Computed values

At the r²SCAN level, the Ge-site As impurity in the amorphous overlayer of Ti0.33(Si,Ge)0.67/Si0.5Ge0.5 contact sample #2 (site #5, neighbors Ti ×5, Ge ×1, Si ×1) shows a dopant-induced volume change of 0.935 Å³, a residual ΔE after dopant removal of 2e-05 eV and an absolute residual volume change after dopant removal of 0.038 Å³. According to r²SCAN, B_i in the film of the a-Pt0.50Si0.50/Si contact stack (site 1, coordination shell of 2 Pt, sample #3) has a dopant-induced volume change of 5.87 Å³, a residual ΔE after dopant removal of 0.39 eV and an absolute residual volume change after dopant removal of 6.4 Å³. At the r²SCAN level, Ga for Si in plane 1 (site 4, with 4 Ti and 4 Si as neighbours) at a contact of amorphous Ti0.50Si0.50 on Si, sample 3 shows a dopant-induced volume change of 2.14 Å³, a residual ΔE after dopant removal of 0.0020 eV and an absolute residual volume change after dopant removal of 0.14 Å³. According to r²SCAN, As for Si in the film (site 7, with 5 Ti and 3 Si as neighbours) at a contact of amorphous Ti0.50Si0.50 on Si, sample 11 has a dopant-induced volume change of 0.918 Å³, a residual ΔE after dopant removal of 0.00032 eV and an absolute residual volume change after dopant removal of 0.077 Å³. At the r²SCAN level, B for Ge in plane 2 (site 3, with 1 Ge and 3 Si as neighbours) at a contact of amorphous Ti0.33(Si,Ge)0.67 on Si0.5Ge0.5, sample 1 shows a dopant-induced volume change of -13.0 Å³, a residual ΔE after dopant removal of 0.0012 eV and an absolute residual volume change after dopant removal of 0.10 Å³. According to r²SCAN, substitutional B on Si site 2 (3 Co and 4 Si neighbors) in layer 1 of the a-Co0.50Si0.50/Si interface (sample 1) has a dopant-induced volume change of -8.91 Å³, a residual ΔE after dopant removal of 0.023 eV and an absolute residual volume change after dopant removal of 1.3 Å³. According to r²SCAN, substitutional Ga on Si site 1 (2 Ge and 2 Si neighbors) in layer 2 of the a-Ti0.33(Si,Ge)0.67/Si0.5Ge0.5 interface (sample 2) has a dopant-induced volume change of 0.338 Å³, a residual ΔE after dopant removal of 0.0013 eV and an absolute residual volume change after dopant removal of 0.15 Å³. According to r²SCAN, the S_Si defect at film site 5 of Si/a-Ti0.50Si0.50 interface sample 3 (coordination environment: 8 Ti, 1 Si) has a dopant-induced volume change of 1.74 Å³, a residual ΔE after dopant removal of 0.40 eV and an absolute residual volume change after dopant removal of 3.6 Å³. At the r²SCAN level, interstitial Sb in the amorphous film of an a-Ti0.50(Si,Ge)0.50/Si0.5Ge0.5 contact (site 3, 4 Ti, 3 Ge and 3 Si neighbors, sample 17) shows a dopant-induced volume change of 5.04 Å³, a residual ΔE after dopant removal of 0.00039 eV and an absolute residual volume change after dopant removal of 0.19 Å³. According to r²SCAN, Al substituting for Si in atomic layer 1 (site 2, coordinated by 1 Ti, 2 Ge and 2 Si) in sample 9 of an amorphous Ti0.50(Si,Ge)0.50 contact on Si0.5Ge0.5 has a dopant-induced volume change of -0.415 Å³, a residual ΔE after dopant removal of 0.00053 eV and an absolute residual volume change after dopant removal of 0.41 Å³. At the r²SCAN level, In substituting for Si in atomic layer 1 (site 2, coordinated by 1 Ti, 3 Ge and 1 Si) in sample 3 of an amorphous Ti0.33(Si,Ge)0.67 contact on Si0.5Ge0.5 shows a dopant-induced volume change of 10.2 Å³, a residual ΔE after dopant removal of 0.00071 eV and an absolute residual volume change after dopant removal of 0.17 Å³. At the r²SCAN level, the C_Si defect at film site 2 of Si/a-Ni0.50Si0.50 interface sample 3 (coordination environment: 3 Ni, 2 Si) shows a dopant-induced volume change of -6.41 Å³, a residual ΔE after dopant removal of 0.00095 eV and an absolute residual volume change after dopant removal of 0.37 Å³.